Relaxed structures from a DFT study of the etch step (*Ge)2(*GeH)Ge(OH) + H2O(g) + H2O(g) → (*Ge)2Ge(OH)2 + *GeH2 + H2O(g) (H2O breaking the Ge-Ge dimer bond, with a second H2O as the proton's relay) on Ge(100)-(2×1), with one OH and one H on each dimer, and every OH on the same side of the row

They can include metastable forms, forms that only their symmetry keeps from distorting, and reference structures, such as a clean host or a free molecule. Many lattices were held, and may come from another functional. Learned potentials proposed many of the starting structures, and made any amorphous part.

A slab (56 Ge, 28 H and 6 O atoms), relaxed in r2SCAN+rVV10 with the first 32 atoms held:
90
Lattice="11.3135 0 0 0 11.3135 0 0 0 30" pbc="T T F"
H 3.679 0.85 6.012
H 9.329 0.845 6
H 4.81 1.982 6.005
H 10.466 1.981 6.005
H 0.845 3.673 6
H 6.507 3.678 6.012
H 1.98 4.81 6.005
H 7.639 4.811 6.005
H 3.673 6.502 6
H 9.335 6.507 6.012
H 4.809 7.637 6.005
H 10.467 7.639 6.005
H 0.85 9.335 6.012
H 6.502 9.33 6
H 1.982 10.467 6.005
H 7.637 10.466 6.005
Ge 2.828 0 6.94
Ge 8.485 0 6.94
Ge 0 2.828 6.94
Ge 5.657 2.828 6.94
Ge 2.828 5.657 6.94
Ge 8.485 5.657 6.94
Ge 0 8.485 6.94
Ge 5.657 8.485 6.94
Ge 1.414 1.414 8.354
Ge 7.071 1.414 8.354
Ge 4.243 4.243 8.354
Ge 9.899 4.243 8.354
Ge 1.414 7.071 8.354
Ge 7.071 7.071 8.354
Ge 4.243 9.899 8.354
Ge 9.899 9.899 8.354
Ge 11.291 0.022 9.761
Ge 8.505 2.809 9.766
Ge 2.805 2.853 9.766
Ge 0.018 5.638 9.765
Ge 5.638 5.673 9.762
Ge 2.854 8.459 9.764
Ge 8.463 8.508 9.768
Ge 5.678 11.295 9.763
Ge 4.247 1.419 11.098
Ge 7.071 4.244 11.105
Ge 9.896 7.071 11.106
Ge 1.413 9.897 11.089
Ge 9.899 1.415 11.256
Ge 1.409 4.244 11.26
Ge 4.249 7.063 11.259
Ge 7.072 9.905 11.261
Ge 5.665 2.823 12.481
Ge 8.482 5.657 12.483
Ge 0.01 8.481 12.473
Ge 2.833 11.306 12.456
Ge 8.489 0.009 12.723
Ge 11.303 2.834 12.719
Ge 2.83 5.65 12.721
Ge 5.665 8.479 12.713
Ge 1.484 1.339 14.005
Ge 7.012 1.497 14.047
Ge 4.324 4.172 14.03
Ge 9.811 4.311 14.041
Ge 7.135 6.995 14.038
Ge 1.347 7.138 14.031
Ge 9.973 9.828 14.022
Ge 4.17 9.96 14.004
Ge 3.383 2.266 15.244
Ge 5.154 0.484 15.272
Ge 7.952 3.363 15.336
Ge 6.156 5.144 15.324
Ge 10.802 6.168 15.29
Ge 9.022 7.943 15.273
Ge 2.339 8.982 15.298
Ge 0.572 10.751 15.257
H 5.489 0.057 16.722
H 8.388 2.954 16.759
H 11.162 5.807 16.75
H 2.701 8.635 16.757
O 5.48 5.676 16.87
O 8.508 8.372 16.946
H 10.771 0.444 17.043
O 2.986 2.729 16.965
O 0.225 11.175 16.99
H 2.349 2.109 17.341
H 9.236 8.784 17.428
H 6.107 5.561 17.622
H 4.668 2.876 17.771
O 5.615 2.713 17.959
H 5.654 1.788 18.221
H 6.62 3.994 18.73
H 7.951 4.788 18.814
O 7.003 4.87 18.943

A slab (56 Ge, 28 H and 6 O atoms), relaxed in r2SCAN+rVV10 with the first 32 atoms held:
90
Lattice="11.3135 0 0 0 11.3135 0 0 0 30" pbc="T T F"
H 3.679 0.85 6.012
H 9.329 0.845 6
H 4.81 1.982 6.005
H 10.466 1.981 6.005
H 0.845 3.673 6
H 6.507 3.678 6.012
H 1.98 4.81 6.005
H 7.639 4.811 6.005
H 3.673 6.502 6
H 9.335 6.507 6.012
H 4.809 7.637 6.005
H 10.467 7.639 6.005
H 0.85 9.335 6.012
H 6.502 9.33 6
H 1.982 10.467 6.005
H 7.637 10.466 6.005
Ge 2.828 0 6.94
Ge 8.485 0 6.94
Ge 0 2.828 6.94
Ge 5.657 2.828 6.94
Ge 2.828 5.657 6.94
Ge 8.485 5.657 6.94
Ge 0 8.485 6.94
Ge 5.657 8.485 6.94
Ge 1.414 1.414 8.354
Ge 7.071 1.414 8.354
Ge 4.243 4.243 8.354
Ge 9.899 4.243 8.354
Ge 1.414 7.071 8.354
Ge 7.071 7.071 8.354
Ge 4.243 9.899 8.354
Ge 9.899 9.899 8.354
Ge 11.291 0.021 9.761
Ge 8.504 2.809 9.765
Ge 2.805 2.852 9.767
Ge 0.019 5.639 9.765
Ge 5.637 5.674 9.763
Ge 2.854 8.458 9.763
Ge 8.464 8.508 9.768
Ge 5.678 11.294 9.762
Ge 4.248 1.417 11.098
Ge 7.071 4.244 11.105
Ge 9.897 7.071 11.107
Ge 1.412 9.895 11.088
Ge 9.899 1.415 11.254
Ge 1.411 4.246 11.261
Ge 4.246 7.063 11.258
Ge 7.071 9.904 11.26
Ge 5.664 2.824 12.48
Ge 8.483 5.657 12.481
Ge 0.009 8.483 12.474
Ge 2.834 11.302 12.454
Ge 8.488 0.01 12.723
Ge 11.301 2.835 12.717
Ge 2.83 5.652 12.723
Ge 5.664 8.476 12.711
Ge 1.48 1.334 13.998
Ge 7.009 1.497 14.045
Ge 4.325 4.173 14.03
Ge 9.81 4.31 14.039
Ge 7.134 6.992 14.037
Ge 1.345 7.139 14.031
Ge 9.971 9.829 14.025
Ge 4.17 9.954 14.002
Ge 3.376 2.264 15.235
Ge 5.149 0.483 15.266
Ge 7.953 3.361 15.336
Ge 6.157 5.143 15.329
Ge 10.802 6.166 15.29
Ge 9.021 7.94 15.271
Ge 2.338 8.981 15.298
Ge 0.571 10.752 15.261
H 5.486 0.06 16.716
H 11.169 5.802 16.748
H 8.397 2.953 16.756
H 2.704 8.633 16.756
O 5.493 5.68 16.878
O 8.496 8.368 16.941
O 2.975 2.727 16.955
O 0.238 11.181 16.995
H 10.77 0.429 17.059
H 2.336 2.105 17.329
H 9.23 8.737 17.447
H 6.124 5.55 17.624
H 4.65 2.865 17.757
O 5.601 2.7 17.928
H 5.643 1.772 18.183
H 6.614 3.958 18.712
H 7.975 4.697 18.788
O 7.032 4.816 18.934

A slab (56 Ge, 28 H and 6 O atoms), relaxed in r2SCAN+rVV10 with the first 32 atoms held:
90
Lattice="11.3135 0 0 0 11.3135 0 0 0 30" pbc="T T F"
H 3.679 0.85 6.012
H 9.329 0.845 6
H 4.81 1.982 6.005
H 10.466 1.981 6.005
H 0.845 3.673 6
H 6.507 3.678 6.012
H 1.98 4.81 6.005
H 7.639 4.811 6.005
H 3.673 6.502 6
H 9.335 6.507 6.012
H 4.809 7.637 6.005
H 10.467 7.639 6.005
H 0.85 9.335 6.012
H 6.502 9.33 6
H 1.982 10.467 6.005
H 7.637 10.466 6.005
Ge 2.828 0 6.94
Ge 8.485 0 6.94
Ge 0 2.828 6.94
Ge 5.657 2.828 6.94
Ge 2.828 5.657 6.94
Ge 8.485 5.657 6.94
Ge 0 8.485 6.94
Ge 5.657 8.485 6.94
Ge 1.414 1.414 8.354
Ge 7.071 1.414 8.354
Ge 4.243 4.243 8.354
Ge 9.899 4.243 8.354
Ge 1.414 7.071 8.354
Ge 7.071 7.071 8.354
Ge 4.243 9.899 8.354
Ge 9.899 9.899 8.354
Ge 11.287 0.025 9.761
Ge 2.827 2.847 9.769
Ge 8.506 2.804 9.767
Ge 0.003 5.65 9.762
Ge 5.633 5.68 9.762
Ge 2.849 8.459 9.759
Ge 8.468 8.487 9.772
Ge 5.677 11.305 9.761
Ge 4.283 1.441 11.134
Ge 7.065 4.247 11.098
Ge 9.877 7.045 11.149
Ge 1.405 9.889 11.084
Ge 1.408 4.25 11.213
Ge 7.073 9.902 11.226
Ge 9.896 1.41 11.261
Ge 4.239 7.068 11.257
Ge 2.851 11.293 12.431
Ge 5.724 2.844 12.545
Ge 8.483 5.573 12.536
Ge 11.308 8.487 12.484
Ge 11.308 2.875 12.673
Ge 2.775 5.673 12.691
Ge 5.651 8.513 12.687
Ge 8.45 11.312 12.701
Ge 1.463 1.337 13.912
Ge 4.227 4.156 13.998
Ge 7.177 7.058 13.986
Ge 1.325 7.153 14.049
Ge 9.95 9.85 14.016
Ge 4.164 9.974 14.026
Ge 7.112 1.529 14.091
Ge 9.802 4.206 14.097
Ge 3.341 2.213 15.202
Ge 0.552 10.802 15.221
Ge 5.192 0.513 15.25
Ge 5.564 5.748 15.264
Ge 10.794 6.127 15.283
Ge 9.045 7.946 15.282
Ge 2.302 9.017 15.302
Ge 8.383 2.939 15.677
H 9.46 1.855 16.066
O 4.374 6.793 16.096
H 7.07 4.34 16.642
H 4.81 7.47 16.629
H 5.449 0.173 16.742
H 11.161 5.825 16.756
H 2.6 8.749 16.792
O 0.249 0.036 16.93
H 10.816 0.653 16.926
O 2.804 2.648 16.909
O 6.333 5.018 16.866
O 8.417 8.357 16.925
H 2.135 2.021 17.218
H 9.082 8.831 17.438
H 5.637 4.516 17.462
H 3.938 3.329 17.857
O 4.7 3.771 18.328
H 5.146 3.075 18.821

A slab (56 Ge, 28 H and 6 O atoms), relaxed in r2SCAN+rVV10 with the first 32 atoms held:
90
Lattice="11.3135 0 0 0 11.3135 0 0 0 30" pbc="T T F"
H 3.679 0.85 6.012
H 9.329 0.845 6
H 4.81 1.982 6.005
H 10.466 1.981 6.005
H 0.845 3.673 6
H 6.507 3.678 6.012
H 1.98 4.81 6.005
H 7.639 4.811 6.005
H 3.673 6.502 6
H 9.335 6.507 6.012
H 4.809 7.637 6.005
H 10.467 7.639 6.005
H 0.85 9.335 6.012
H 6.502 9.33 6
H 1.982 10.467 6.005
H 7.637 10.466 6.005
Ge 2.828 0 6.94
Ge 8.485 0 6.94
Ge 0 2.828 6.94
Ge 5.657 2.828 6.94
Ge 2.828 5.657 6.94
Ge 8.485 5.657 6.94
Ge 0 8.485 6.94
Ge 5.657 8.485 6.94
Ge 1.414 1.414 8.354
Ge 7.071 1.414 8.354
Ge 4.243 4.243 8.354
Ge 9.899 4.243 8.354
Ge 1.414 7.071 8.354
Ge 7.071 7.071 8.354
Ge 4.243 9.899 8.354
Ge 9.899 9.899 8.354
Ge 5.665 0.005 9.755
Ge 11.292 0.023 9.762
Ge 2.821 2.849 9.775
Ge 8.522 2.79 9.762
Ge 0.016 5.643 9.767
Ge 5.63 5.681 9.754
Ge 2.834 8.474 9.774
Ge 8.473 8.478 9.768
Ge 4.27 1.443 11.145
Ge 7.07 4.233 11.06
Ge 9.885 7.035 11.147
Ge 1.392 9.909 11.123
Ge 1.411 4.244 11.244
Ge 4.229 7.064 11.246
Ge 7.075 9.916 11.188
Ge 9.92 1.404 11.273
Ge 2.825 0.023 12.486
Ge 5.75 2.841 12.519
Ge 8.478 5.549 12.502
Ge 11.287 8.482 12.508
Ge 5.638 8.543 12.625
Ge 11.306 2.872 12.724
Ge 2.805 5.661 12.714
Ge 8.465 11.287 12.677
Ge 7.172 7.086 13.865
Ge 1.464 1.374 14.043
Ge 7.145 1.513 14.041
Ge 4.318 4.165 14.007
Ge 1.324 7.139 14.047
Ge 4.149 9.952 14.009
Ge 9.742 4.181 14.117
Ge 9.937 9.853 14.062
Ge 5.247 0.461 15.19
Ge 3.469 2.224 15.22
Ge 5.576 5.883 15.233
Ge 9.021 7.871 15.232
Ge 10.789 6.094 15.256
Ge 2.292 9.004 15.301
Ge 0.54 10.783 15.276
Ge 8.401 2.827 15.728
O 4.222 6.961 15.731
H 9.532 1.719 15.859
H 4.465 7.401 16.556
H 5.522 0.158 16.69
H 11.12 5.832 16.748
H 2.594 8.756 16.796
O 6.245 5.626 16.949
O 8.217 7.901 16.884
H 10.775 0.55 17.004
O 3.421 2.788 17.005
O 0.17 11.204 16.997
H 7.062 6.138 17.099
H 6.508 2.907 17.249
H 4.861 3.101 17.485
H 6.016 4.428 17.484
H 2.931 2.171 17.563
H 8.822 8.206 17.571
O 5.809 3.387 17.776

A slab (56 Ge, 28 H and 6 O atoms), relaxed in r2SCAN+rVV10 with the first 32 atoms held:
90
Lattice="11.3135 0 0 0 11.3135 0 0 0 30" pbc="T T F"
H 3.679 0.85 6.012
H 9.329 0.845 6
H 4.81 1.982 6.005
H 10.466 1.981 6.005
H 0.845 3.673 6
H 6.507 3.678 6.012
H 1.98 4.81 6.005
H 7.639 4.811 6.005
H 3.673 6.502 6
H 9.335 6.507 6.012
H 4.809 7.637 6.005
H 10.467 7.639 6.005
H 0.85 9.335 6.012
H 6.502 9.33 6
H 1.982 10.467 6.005
H 7.637 10.466 6.005
Ge 2.828 0 6.94
Ge 8.485 0 6.94
Ge 0 2.828 6.94
Ge 5.657 2.828 6.94
Ge 2.828 5.657 6.94
Ge 8.485 5.657 6.94
Ge 0 8.485 6.94
Ge 5.657 8.485 6.94
Ge 1.414 1.414 8.354
Ge 7.071 1.414 8.354
Ge 4.243 4.243 8.354
Ge 9.899 4.243 8.354
Ge 1.414 7.071 8.354
Ge 7.071 7.071 8.354
Ge 4.243 9.899 8.354
Ge 9.899 9.899 8.354
Ge 5.672 0.007 9.758
Ge 11.291 0.017 9.762
Ge 2.83 2.847 9.769
Ge 8.506 2.794 9.762
Ge 0.017 5.648 9.766
Ge 5.628 5.679 9.763
Ge 2.841 8.458 9.77
Ge 8.471 8.489 9.767
Ge 4.274 1.443 11.146
Ge 7.051 4.22 11.086
Ge 9.889 7.053 11.139
Ge 1.398 9.89 11.103
Ge 1.438 4.262 11.225
Ge 7.07 9.914 11.202
Ge 9.897 1.404 11.258
Ge 4.234 7.062 11.264
Ge 2.847 11.296 12.446
Ge 8.463 5.581 12.48
Ge 11.293 8.491 12.514
Ge 0.033 2.848 12.649
Ge 5.689 2.869 12.569
Ge 5.646 8.538 12.648
Ge 2.824 5.646 12.744
Ge 8.459 11.288 12.7
Ge 1.489 1.349 13.943
Ge 7.144 7.055 13.894
Ge 9.869 4.27 14
Ge 1.346 7.153 14.047
Ge 4.173 9.971 14.019
Ge 7.015 1.443 14.054
Ge 4.281 4.164 14.125
Ge 9.944 9.855 14.082
Ge 9.003 7.88 15.229
Ge 0.582 10.803 15.239
Ge 5.149 0.482 15.314
Ge 3.343 2.215 15.294
Ge 5.615 5.836 15.333
Ge 10.809 6.139 15.273
Ge 2.325 9.011 15.3
Ge 8.602 2.72 15.384
H 9.649 1.685 15.861
O 4.323 6.987 15.855
H 8.036 3.391 16.628
H 11.119 5.789 16.747
H 5.491 0.058 16.754
H 4.514 7.286 16.753
H 2.593 8.775 16.8
O 6.428 5.453 16.898
O 8.236 7.975 16.884
O 0.344 0.017 16.964
H 10.869 0.572 17.033
O 2.77 2.553 16.981
H 7.096 6.135 17.086
H 2.077 1.918 17.217
O 5.528 2.866 17.315
H 5.88 3.766 17.424
H 8.854 8.276 17.56
H 4.625 2.882 17.667

A slab (56 Ge, 28 H and 6 O atoms), relaxed in r2SCAN+rVV10 with the first 32 atoms held:
90
Lattice="11.3135 0 0 0 11.3135 0 0 0 30" pbc="T T F"
H 3.679 0.85 6.012
H 9.329 0.845 6
H 4.81 1.982 6.005
H 10.466 1.981 6.005
H 0.845 3.673 6
H 6.507 3.678 6.012
H 1.98 4.81 6.005
H 7.639 4.811 6.005
H 3.673 6.502 6
H 9.335 6.507 6.012
H 4.809 7.637 6.005
H 10.467 7.639 6.005
H 0.85 9.335 6.012
H 6.502 9.33 6
H 1.982 10.467 6.005
H 7.637 10.466 6.005
Ge 2.828 0 6.94
Ge 8.485 0 6.94
Ge 0 2.828 6.94
Ge 5.657 2.828 6.94
Ge 2.828 5.657 6.94
Ge 8.485 5.657 6.94
Ge 0 8.485 6.94
Ge 5.657 8.485 6.94
Ge 1.414 1.414 8.354
Ge 7.071 1.414 8.354
Ge 4.243 4.243 8.354
Ge 9.899 4.243 8.354
Ge 1.414 7.071 8.354
Ge 7.071 7.071 8.354
Ge 4.243 9.899 8.354
Ge 9.899 9.899 8.354
Ge 11.292 0.022 9.762
Ge 8.503 2.816 9.768
Ge 2.804 2.851 9.766
Ge 0.017 5.634 9.762
Ge 5.639 5.677 9.767
Ge 2.861 8.457 9.758
Ge 8.462 8.507 9.765
Ge 5.672 11.293 9.762
Ge 4.24 1.415 11.102
Ge 7.075 4.254 11.117
Ge 9.893 7.063 11.096
Ge 1.424 9.895 11.08
Ge 9.894 1.419 11.251
Ge 1.411 4.244 11.259
Ge 4.249 7.068 11.262
Ge 7.06 9.896 11.255
Ge 0.03 8.46 12.437
Ge 5.663 2.821 12.473
Ge 8.483 5.675 12.505
Ge 2.83 11.299 12.468
Ge 8.474 0.005 12.699
Ge 11.3 2.835 12.716
Ge 2.829 5.656 12.716
Ge 5.662 8.48 12.732
Ge 9.982 9.818 13.936
Ge 1.461 1.326 14.007
Ge 7.003 1.487 14.034
Ge 4.313 4.171 14.015
Ge 9.827 4.319 14.045
Ge 1.348 7.132 14.027
Ge 4.169 9.967 14.032
Ge 7.147 7.023 14.085
Ge 3.358 2.272 15.222
Ge 0.506 10.753 15.243
Ge 5.146 0.506 15.298
Ge 7.976 3.339 15.305
Ge 6.195 5.097 15.278
Ge 10.8 6.183 15.299
Ge 9.075 8.007 15.281
Ge 2.304 8.998 15.286
H 5.49 0.159 16.763
H 8.327 2.974 16.757
O 3.06 5.519 16.827
H 11.188 5.828 16.756
H 2.656 8.64 16.751
O 2.864 2.829 16.897
O 8.87 8.738 16.903
O 11.307 11.232 16.903
H 2.83 4.574 16.984
O 5.764 5.465 16.993
H 4.792 5.599 17.072
H 10.59 10.649 17.193
H 2.187 2.249 17.267
H 2.401 6.046 17.289
H 8.556 8.033 17.509
H 7.103 6.114 17.81
O 8.009 6.422 18.048
H 8.263 5.928 18.831

A slab (56 Ge, 28 H and 6 O atoms), relaxed in r2SCAN+rVV10 with the first 32 atoms held:
90
Lattice="11.3135 0 0 0 11.3135 0 0 0 30" pbc="T T F"
H 3.679 0.85 6.012
H 9.329 0.845 6
H 4.81 1.982 6.005
H 10.466 1.981 6.005
H 0.845 3.673 6
H 6.507 3.678 6.012
H 1.98 4.81 6.005
H 7.639 4.811 6.005
H 3.673 6.502 6
H 9.335 6.507 6.012
H 4.809 7.637 6.005
H 10.467 7.639 6.005
H 0.85 9.335 6.012
H 6.502 9.33 6
H 1.982 10.467 6.005
H 7.637 10.466 6.005
Ge 2.828 0 6.94
Ge 8.485 0 6.94
Ge 0 2.828 6.94
Ge 5.657 2.828 6.94
Ge 2.828 5.657 6.94
Ge 8.485 5.657 6.94
Ge 0 8.485 6.94
Ge 5.657 8.485 6.94
Ge 1.414 1.414 8.354
Ge 7.071 1.414 8.354
Ge 4.243 4.243 8.354
Ge 9.899 4.243 8.354
Ge 1.414 7.071 8.354
Ge 7.071 7.071 8.354
Ge 4.243 9.899 8.354
Ge 9.899 9.899 8.354
Ge 11.292 0.019 9.767
Ge 8.506 2.804 9.762
Ge 2.806 2.853 9.766
Ge 0.022 5.641 9.762
Ge 5.636 5.677 9.766
Ge 2.846 8.462 9.763
Ge 8.464 8.509 9.766
Ge 5.68 11.296 9.76
Ge 4.251 1.42 11.094
Ge 7.067 4.232 11.096
Ge 9.91 7.083 11.099
Ge 1.41 9.892 11.102
Ge 9.891 1.409 11.259
Ge 1.414 4.252 11.256
Ge 4.235 7.07 11.256
Ge 7.078 9.911 11.257
Ge 8.503 5.642 12.449
Ge 5.668 2.816 12.483
Ge 11.308 8.495 12.495
Ge 2.847 11.303 12.452
Ge 8.482 0.005 12.739
Ge 11.311 2.83 12.701
Ge 2.826 5.661 12.728
Ge 5.648 8.499 12.699
Ge 1.51 1.358 13.978
Ge 4.309 4.168 14.022
Ge 9.833 4.313 14.026
Ge 7.149 7.008 13.967
Ge 1.342 7.147 14.039
Ge 4.181 9.982 14.033
Ge 6.996 1.472 14.056
Ge 9.964 9.85 14.063
Ge 6.236 5.114 15.206
Ge 0.565 10.805 15.245
Ge 5.142 0.514 15.326
Ge 3.369 2.288 15.283
Ge 7.987 3.327 15.29
Ge 10.798 6.169 15.3
Ge 9.011 7.939 15.251
Ge 2.322 9.008 15.294
O 8.567 11.269 16.498
H 5.492 0.136 16.78
H 9.471 0.123 16.817
H 8.318 3.03 16.763
O 3.054 5.483 16.807
H 11.144 5.804 16.764
H 2.682 8.663 16.761
H 8.376 10.368 16.813
O 0.062 0.006 16.915
O 5.806 5.683 16.913
O 8.462 8.436 16.914
O 2.855 2.683 16.955
H 2.815 3.657 17.043
H 4.005 5.681 16.953
H 7.733 7.874 17.207
H 0.669 0.674 17.258
H 2.561 6.157 17.287
H 6.082 5.021 17.56

A slab (56 Ge, 28 H and 6 O atoms), relaxed in r2SCAN+rVV10 with the first 32 atoms held:
90
Lattice="11.3135 0 0 0 11.3135 0 0 0 30" pbc="T T F"
H 3.679 0.85 6.012
H 9.329 0.845 6
H 4.81 1.982 6.005
H 10.466 1.981 6.005
H 0.845 3.673 6
H 6.507 3.678 6.012
H 1.98 4.81 6.005
H 7.639 4.811 6.005
H 3.673 6.502 6
H 9.335 6.507 6.012
H 4.809 7.637 6.005
H 10.467 7.639 6.005
H 0.85 9.335 6.012
H 6.502 9.33 6
H 1.982 10.467 6.005
H 7.637 10.466 6.005
Ge 2.828 0 6.94
Ge 8.485 0 6.94
Ge 0 2.828 6.94
Ge 5.657 2.828 6.94
Ge 2.828 5.657 6.94
Ge 8.485 5.657 6.94
Ge 0 8.485 6.94
Ge 5.657 8.485 6.94
Ge 1.414 1.414 8.354
Ge 7.071 1.414 8.354
Ge 4.243 4.243 8.354
Ge 9.899 4.243 8.354
Ge 1.414 7.071 8.354
Ge 7.071 7.071 8.354
Ge 4.243 9.899 8.354
Ge 9.899 9.899 8.354
Ge 11.29 0.021 9.764
Ge 8.501 2.804 9.765
Ge 2.809 2.852 9.766
Ge 0.025 5.641 9.761
Ge 5.635 5.674 9.766
Ge 2.847 8.459 9.764
Ge 8.461 8.512 9.763
Ge 5.679 11.3 9.765
Ge 4.248 1.425 11.107
Ge 7.061 4.232 11.104
Ge 9.903 7.078 11.09
Ge 1.406 9.892 11.096
Ge 9.893 1.412 11.258
Ge 1.423 4.252 11.257
Ge 4.238 7.065 11.259
Ge 7.072 9.908 11.258
Ge 8.502 5.642 12.443
Ge 5.657 2.828 12.511
Ge 11.304 8.487 12.483
Ge 2.841 11.296 12.452
Ge 8.48 0.005 12.733
Ge 11.31 2.841 12.696
Ge 2.83 5.658 12.742
Ge 5.651 8.487 12.7
Ge 1.489 1.348 13.973
Ge 9.829 4.312 14.016
Ge 7.16 7.003 13.964
Ge 1.331 7.149 14.038
Ge 9.953 9.827 14.046
Ge 4.175 9.966 14.023
Ge 7.006 1.484 14.062
Ge 4.316 4.184 14.086
Ge 0.548 10.787 15.232
Ge 5.156 0.486 15.31
Ge 3.374 2.236 15.262
Ge 7.992 3.341 15.3
Ge 6.25 5.14 15.26
Ge 10.782 6.172 15.295
Ge 8.995 7.938 15.285
Ge 2.32 9.002 15.297
H 8.404 3.02 16.744
H 11.156 5.785 16.746
H 5.463 0.1 16.77
H 2.679 8.649 16.757
O 8.412 8.259 16.947
O 8.571 11.051 16.896
O 0 11.288 16.9
O 2.884 2.477 17.011
O 5.865 5.642 16.964
H 2.372 3.288 17.118
H 8.391 9.229 17.094
H 9.509 11.283 17.055
H 6.433 6.383 17.224
H 0.658 0.536 17.329
H 8.042 0.388 17.371
O 5.673 2.883 17.59
H 4.717 2.738 17.69
H 5.783 3.841 17.707

A slab (56 Ge, 28 H and 6 O atoms), relaxed in r2SCAN+rVV10 with the first 32 atoms held:
90
Lattice="11.3135 0 0 0 11.3135 0 0 0 30" pbc="T T F"
H 3.679 0.85 6.012
H 9.329 0.845 6
H 4.81 1.982 6.005
H 10.466 1.981 6.005
H 0.845 3.673 6
H 6.507 3.678 6.012
H 1.98 4.81 6.005
H 7.639 4.811 6.005
H 3.673 6.502 6
H 9.335 6.507 6.012
H 4.809 7.637 6.005
H 10.467 7.639 6.005
H 0.85 9.335 6.012
H 6.502 9.33 6
H 1.982 10.467 6.005
H 7.637 10.466 6.005
Ge 2.828 0 6.94
Ge 8.485 0 6.94
Ge 0 2.828 6.94
Ge 5.657 2.828 6.94
Ge 2.828 5.657 6.94
Ge 8.485 5.657 6.94
Ge 0 8.485 6.94
Ge 5.657 8.485 6.94
Ge 1.414 1.414 8.354
Ge 7.071 1.414 8.354
Ge 4.243 4.243 8.354
Ge 9.899 4.243 8.354
Ge 1.414 7.071 8.354
Ge 7.071 7.071 8.354
Ge 4.243 9.899 8.354
Ge 9.899 9.899 8.354
Ge 11.292 0.023 9.762
Ge 8.502 2.816 9.769
Ge 2.804 2.851 9.766
Ge 0.02 5.631 9.759
Ge 5.64 5.676 9.767
Ge 2.861 8.459 9.761
Ge 8.46 8.508 9.763
Ge 5.67 11.295 9.763
Ge 4.237 1.415 11.104
Ge 7.071 4.252 11.12
Ge 9.894 7.061 11.087
Ge 1.426 9.901 11.083
Ge 9.898 1.421 11.252
Ge 1.41 4.242 11.259
Ge 4.254 7.069 11.263
Ge 7.06 9.899 11.253
Ge 0.027 8.459 12.429
Ge 5.657 2.819 12.478
Ge 8.489 5.672 12.496
Ge 2.823 11.31 12.478
Ge 8.474 0.008 12.694
Ge 11.304 2.833 12.722
Ge 2.829 5.656 12.711
Ge 5.663 8.485 12.733
Ge 9.981 9.816 13.935
Ge 1.476 1.346 14.036
Ge 7.007 1.488 14.033
Ge 4.301 4.164 14.022
Ge 9.823 4.316 14.042
Ge 1.343 7.134 14.017
Ge 4.166 9.971 14.031
Ge 7.147 7.013 14.071
Ge 0.526 10.731 15.231
Ge 5.151 0.506 15.294
Ge 3.373 2.286 15.279
Ge 7.965 3.347 15.304
Ge 6.17 5.107 15.27
Ge 10.818 6.162 15.3
Ge 9.082 7.973 15.262
Ge 2.314 8.982 15.292
H 8.327 2.963 16.75
H 5.512 0.138 16.751
H 11.211 5.82 16.751
H 2.652 8.634 16.758
O 5.647 5.567 16.924
H 10.769 0.483 17.02
O 2.954 2.819 16.95
O 8.778 8.577 16.957
O 11.309 10.999 16.955
H 9.43 9.262 17.166
H 6.45 5.995 17.307
H 2.553 2.094 17.445
O 8.138 6.083 17.772
H 8.434 6.996 17.93
H 6.003 4.444 18.418
H 7.978 5.631 18.614
O 6.585 4.201 19.163
H 5.994 4.052 19.906

A slab (56 Ge, 26 H and 5 O atoms), relaxed in r2SCAN+rVV10 with the first 32 atoms held:
87
Lattice="11.3135 0 0 0 11.3135 0 0 0 30" pbc="T T F"
H 3.679 0.85 6.012
H 9.329 0.845 6
H 4.81 1.982 6.005
H 10.466 1.981 6.005
H 0.845 3.673 6
H 6.507 3.678 6.012
H 1.98 4.81 6.005
H 7.639 4.811 6.005
H 3.673 6.502 6
H 9.335 6.507 6.012
H 4.809 7.637 6.005
H 10.467 7.639 6.005
H 0.85 9.335 6.012
H 6.502 9.33 6
H 1.982 10.467 6.005
H 7.637 10.466 6.005
Ge 2.828 0 6.94
Ge 8.485 0 6.94
Ge 0 2.828 6.94
Ge 5.657 2.828 6.94
Ge 2.828 5.657 6.94
Ge 8.485 5.657 6.94
Ge 0 8.485 6.94
Ge 5.657 8.485 6.94
Ge 1.414 1.414 8.354
Ge 7.071 1.414 8.354
Ge 4.243 4.243 8.354
Ge 9.899 4.243 8.354
Ge 1.414 7.071 8.354
Ge 7.071 7.071 8.354
Ge 4.243 9.899 8.354
Ge 9.899 9.899 8.354
Ge 11.292 0.019 9.762
Ge 2.826 2.846 9.766
Ge 8.506 2.803 9.765
Ge 0.007 5.647 9.765
Ge 5.629 5.683 9.765
Ge 2.85 8.457 9.763
Ge 8.472 8.484 9.767
Ge 5.673 11.31 9.759
Ge 4.275 1.44 11.136
Ge 7.065 4.243 11.094
Ge 9.883 7.048 11.148
Ge 1.413 9.892 11.092
Ge 1.425 4.255 11.217
Ge 7.063 9.893 11.209
Ge 9.897 1.408 11.256
Ge 4.24 7.069 11.267
Ge 2.852 11.299 12.448
Ge 5.699 2.866 12.539
Ge 8.455 5.604 12.526
Ge 0.003 8.484 12.486
Ge 0.023 2.853 12.662
Ge 2.805 5.651 12.715
Ge 5.662 8.512 12.689
Ge 8.459 11.28 12.676
Ge 1.484 1.343 13.948
Ge 7.023 1.441 14.025
Ge 9.865 4.277 14.029
Ge 7.143 7.048 14.005
Ge 1.342 7.146 14.042
Ge 9.956 9.842 14.021
Ge 4.17 9.966 14.025
Ge 4.263 4.159 14.055
Ge 0.559 10.797 15.216
Ge 5.145 0.5 15.292
Ge 3.332 2.247 15.275
Ge 10.802 6.155 15.294
Ge 9.041 7.952 15.275
Ge 2.313 9.008 15.291
Ge 8.615 2.685 15.384
Ge 5.572 5.769 15.357
H 9.633 1.666 15.92
O 4.395 7.027 15.896
H 7.964 3.355 16.597
H 5.504 0.138 16.751
H 11.153 5.804 16.758
H 4.25 6.924 16.845
H 2.576 8.767 16.792
O 0.275 0.147 16.88
O 2.851 2.724 16.944
O 6.276 5.292 16.939
O 8.658 8.515 16.945
H 6.11 4.369 17.161
H 2.154 2.133 17.263
H 8.21 7.822 17.445
H 11.039 10.869 17.409
